The reaction PH2* → PH* + H* (decomposition of an adsorbed fragment; the group's H moves to a surface Si atom that is two bonds from its site, and its P atom bonds to a surface Si atom that is two bonds from its site) at the two atoms of one dimer (Si-PH2 and Ge-H) on Si(001)-(2×1) with no spectator adsorbates around the reaction site (A = 2.36 nm² per surface cell) was studied in RPBE//r²SCAN+rVV10 (remark: not checked against measurements; a bare dimer is flat rather than buckled in some state), where its reaction energy (negative = exothermic) equals 0.01 eV and its reaction energy for forming the product at the most favourable site found equals -0.47 eV.

the oxygen–arsenic neutral-atom pair in isolation (lowest-energy spin-unrestricted solution found) was studied in scalar-relativistic r²SCAN, where its net unpaired electron count at an internuclear distance of 0.15 Å equals 3, its net unpaired electron count at an internuclear distance of 0.2 Å equals 3, its net unpaired electron count at an internuclear distance of 0.25 Å equals 1, its net unpaired electron count at an internuclear distance of 0.3 Å equals 1, its net unpaired electron count at an internuclear distance of 0.35 Å equals 1 and its net unpaired electron count at an internuclear distance of 0.4 Å equals 1.

Within transition-state theory on rev-vdW-DF2//r²SCAN+rVV10, the reaction O-H* + MoO2Cl2 → O-MoO2Cl* + HCl at a full inhibitor layer of 2,2,6,6-tetramethyl-3,5-heptanedione (enol) (bound by Hthd + OH* → C11H19O2* + H2O; 1.4 per nm²) on OH-terminated amorphous SiO₂ (4.1 OH nm⁻²) (in-plane cell area 1.45 nm², pressure of the gas 10 Pa) (remark: not checked against measurements; one patch of a glass that a learned potential made; the reference layer relaxed to a lower form; the slab has a lower form; with estimated vibrations) is found to have an Arrhenius activation energy of the reaction from the adsorbed state at 400 °C of 0.80 eV, a log10 of the surface reaction rate constant relative to the adsorbed state, k in s⁻¹, T = 400 °C of 7.2, a log10 of the backward rate constant (s⁻¹) at 400 °C of 10.4 and a log10 of the reactive sticking probability at 400 °C of -7.3.

P_Pt in PtSi(011) (Si-terminated, site depth 4.0 Å) (unit cell with b < a < c) was studied in rev-vdW-DF2 (remark: this method missed its lab check on pure metals), where its E_form(P_Pt) with respect to PH₃(g) − 3/2 H₂(g) and solid Pt equals 2.26 eV.

gaseous Si(NMe2)(OEt)⁺ (doublet, cation of: (dimethylamido)(ethoxo)silicon) was studied in ωB97X-D3(BJ), where its q_Hirshfeld(Si) equals 0.67 e, its Hirshfeld partial charge of the N(CH3)2 ligand equals 0.22 e, its stockholder (Hirshfeld) charge on the EtO ligand equals 0.11 e, its net Hirshfeld spin population at the Si site equals 0.74, its Hirshfeld spin density on the NMe2 ligand equals 0.11 and its Hirshfeld (stockholder) spin population on the OCH₂CH₃ ligand equals 0.15.

the gas-phase dissociative electron attachment e⁻ + MoH6 → MoH5⁻ + H was studied in B2GP-PLYP-D3(BJ)//ωB97X-D3(BJ) (remark: not checked against measurements), where its thermochemical threshold at 0 K equals 1.09 eV.

an antiparallel bilayer of boron phosphide on MoS2 sliding from AbA Ba to AbA Cb stacking (stacking written from the bottom layer up, anion sites capitalized, lattice mismatch fully accommodated by strain) was studied in optB86b-vdW (remark: not checked against measurements), where its in-plane lattice parameter a equals 3.187 angstrom, its change in the vacuum-to-vacuum electric potential difference, top minus bottom equals 135.2 mV and its switchable out-of-plane polarization P_2D (half the absolute change in dipole per area) equals 0.599 pC/m.

Within DD-r²SCAN, an interstitial cobalt atom in 4H-silicon carbide (P6₃mc) (total magnetic moment 2 μB for q = +1 and 1 μB for q = 0, metastable configuration at q = +1) (remark: one charge is never the lowest (negative U); such values missed their lab check) is found to have a vertical emission energy for radiative capture of an electron by the defect in charge state +1 of 1.34 eV, a vertical electron photoionization energy of the defect in charge state 0 of 2.25 eV, a classical (Franck-Condon) emission energy for radiative hole capture at charge 0 of 1.26 eV and a vertical optical ionization energy, hole to the valence band, initial charge state +1 of 2.17 eV.

Within scalar-relativistic LDA, the tantalum–iridium neutral-atom pair in isolation (lowest electronic state found, head-on collision, vs. center-of-mass energy) (remark: not checked against measurements; lacks spin-orbit coupling, which matters here) is found to have a distance of closest approach r_0 at E = 1 eV of 1.639 angstrom, a distance of closest approach r_0 at E = 3 eV of 1.608 angstrom, a distance of closest approach r_0 at E = 10 eV of 1.528 angstrom, a distance of closest approach r_0 at E = 30 eV of 1.394 angstrom and a distance of closest approach r_0 at E = 100 eV of 1.191 angstrom.

gaseous Rh(OH)2 (name: dihydroxorhodium) was studied in CCSD(T)//ωB97X-D3(BJ) (remark: not checked against measurements), where its IP_vert equals 9.39 eV, its vertical electron affinity equals 1.96 eV, its electron affinity E(optimized neutral) − E(optimized anion) equals 2.12 eV and its negative-ion vertical detachment energy equals 2.31 eV.

Within HSE06 + one-dimensional multiphonon theory, Br on O's site in monoclinic HfO2 (P21/c) (on the O site with 3 Hf neighbours at a mean 2.08 Å, net spin 0 μB at charge +3 and 1 μB at charge +2) (remark: it has rearranged away from the named sites; a lower electronic state was found; one charge is never the lowest (negative U); from an extrapolated curve; other routes probably dominate; such values missed their lab check badly, and real capture can be far faster) is found to have an electron-capture cross section of the +3 charge state at room temperature, direct multiphonon process of 6.7e-16 cm², an electron-capture cross section of the +3 charge state at 150 K, direct multiphonon process of 8.5e-17 cm², an electron-capture cross section of the +3 charge state at 450 K, direct multiphonon process of 2.7e-15 cm², an electron trapping coefficient at room temperature via direct multiphonon emission, trap charge state +3 prior to capture of 6.3e-09 cm³/s and an E_σ for electron capture near 300 K, initial charge state q = +3 of 0.09 eV.

Within ωB97M-V/SMD//B3LYP-D4 with no outer waters, the aqueous conversion of [Cu(C2H4N4)(OH)(H2O)3]⁺ (square pyramidal, doublet, ligand bound by 1 ring N, protonated at ring N) to [Cu(C2H4N4)(OH)(H2O)2]⁺ (square planar, doublet, ligand bound by 1 ring N, protonated at ring N) (balanced by liquid water; ligand, in any protonation state: 3-amino-1,2,4-triazole) (remark: not checked against measurements) is found to have a standard Gibbs free energy change at 25 °C of 2.3 kJ/mol.

Within PBE0-D3(BJ)//ωB97X-D3(BJ), the gas-phase ion-pair formation e⁻ + Ru(EtCp)Et → RuEt⁺ (rearranged) + EtCp⁻ + e⁻ (remark: not checked against measurements) is found to have a thermochemical threshold at 0 K of 9.17 eV.

Within harmonic transition-state theory on rev-vdW-DF2, H₂* + F* → HF* + H* over Ir(111) at an F precoverage of 7.8 per nm² (in-plane cell area 1.03 nm²) (remark: this method missed its lab check on clean surfaces' barriers; an adsorbed state may be short-lived; may be too fast, as any rise to the separated fragments isn't counted) is found to have a 200 °C forward rate constant per site at unit coverages, log10(k/s⁻¹) of 11.7, a 300 °C forward rate constant per site at unit coverages, log10(k/s⁻¹) of 11.8 and a 400 °C forward rate constant per site at unit coverages, log10(k/s⁻¹) of 11.9.

Within LAK on r²SCAN geometries, an O atom (bonded to 3 In and 1 Ga; 2.91 Å from the defect) at interstitial H (charge -1; as a hydroxyl; nearest metals In at 2.4 Å, In at 2.5 Å, In at 2.9 Å, Ga at 2.9 Å and Ga at 3.3 Å) in amorphous In-Ga-Zn oxide (In:Ga:Zn = 3:1:1) (remark: such values missed their lab check; a learned potential made the glass; metals trap two of the electrons, and in HSE06 such forms are almost never as stable as charge +1) is found to have a ¹⁷O NMR quadrupolar coupling parameter C_Q of -3.05 MHz.

the aqueous cleavage of the Si-O bond of Si(OSiH3)2(OH)-OSiH3 (a cluster model of SiO2) by water (helped by ethylenediamine) (3 further explicit waters, etchant at 1 mol/L, associative path) was studied in ωB97M-V/C-PCM//B3LYP-D4 (remark: this method missed its lab check), where its G_rel of the reactant complex (RC) at 25 °C, with the infinitely separated reactants set to zero equals 9.5 kJ/mol, its ΔG_TS1 referenced to the separate reactants (Si–O bond making and H transfer, T = 25 °C) equals 52.6 kJ/mol, its free energy of intermediate 1 (adduct) at 25 °C with respect to the separated reactants equals 36.3 kJ/mol, its free energy of intermediate 2 (an adduct) with respect to the isolated reactants at 25 °C equals 12.7 kJ/mol, its G_rel of the 3rd TS (Si-O bond-breaking step, T = 25 °C, zero at isolated reactants) equals 46.7 kJ/mol and its free energy of the product complex with respect to the isolated reactants at 25 °C equals 8.2 kJ/mol.